compound, symmetry, method, "E_onset (direct absorption, α = 1/μm) [eV]", calculated energy difference ΔE (absorption onset minus band gap) [eV], "E_onset (direct absorption, α = 10/μm) [eV]", direct contribution to the absorption coefficient at 589 nm [per μm], ideal solar conversion efficiency of a 0.5 micron thick PV cell without phonon-assisted absorption [%]
K₂InVF₆, P-1, r²SCAN+U shifted to the HSE06 gap, 4.27, 0.80, 4.46, 0.00, 0.3
LiMoO2, R-3m, r²SCAN+U shifted to the HSE06 gap, 2.99, 0.16, 3.33, 0.00, 4.3
Sr₂VCl₆, P2₁/c, r²SCAN+U+rVV10 shifted to the HSE06 gap, 4.69, 0.28, 6.99, 0.00, 0.0
Sr₂PbI₆, C2/m, r²SCAN shifted to the HSE06 gap+SOC, 3.03, 0.08, 3.28, 0.00, 4.1
ordered Ta₀.₇₅Nb₀.₂₅VO₅, Pm, r²SCAN shifted to the HSE06 gap, 3.90, 0.43, 4.20, 0.00, 0.4
ZnAuF5, P-1, r²SCAN shifted to the HSE06 gap, 4.15, 0.31, 4.25, 0.00, 0.0
TlHIBr, R3m, r²SCAN shifted to the HSE06 gap+SOC, 3.69, 0.18, 3.94, 0.00, 0.5
Zn₂TiO₄, C2/m, r²SCAN shifted to the HSE06 gap, 4.13, 0.15, 4.70, 0.00, 0.0